First-principles data

Crystal; Space group; Case; Theory; Remark; Result
AgAlBr₄; P4̄2c; -; r2SCAN+rVV10; -; "ρ 3.95 g/cm^3; ΔE vs. competing phases -5 meV per atom; E_coh 3.12 eV per atom"
η-Hf3N2; R-3m; -; r2SCAN+rVV10; -; enthalpy of formation -1.68 eV per atom
Lu₂Mn₃Si₅; P4/mnc; double counting: fixed, kelvin: 600; PBEsol+DMFT at 600 K with a fixed double counting; -; "DMFT magnetic-ion character of the band-edge states (lesser of the two edge values, 0 if there is no gap or a broad band defines it) 0.0 %; mean persistent Mn moment (DMFT) 1.0 Bohr magnetons"
PbAu₂S₂; P2₁/c; -; r2SCAN+rVV10; -; volume 24.0 Å^3/atom
Ti2CoB2; Cmmm; -; r²SCAN; -; bulk modulus 209 GPa
Hf₆Pt₂O; I4/mmm; -; r²SCAN; -; net spin moment 0.00 μ_B/atom
U₃Ir₄Ge₄; Cm; -; r²SCAN; -; enthalpy of formation -0.61 eV per atom
SrAlBO4; Cc; -; GGA-PBE; -; net spin moment 0.00 μ_B/atom
γ-MnO(OH); P21/c; -; r2SCAN+U+rVV10; -; calculated direct band gap 1.72 eV
Pr₂CoPtO₆; P2₁/c; -; r2SCAN+U; 4f levels left out; calculated direct band gap 2.32 eV
Tl₂ThCl₆; Fm3̄m; -; HSE; -; calculated direct band gap 5.16 eV
La₂SbO₂; I4/mmm; -; HSE; -; net spin moment 0.00 μ_B/atom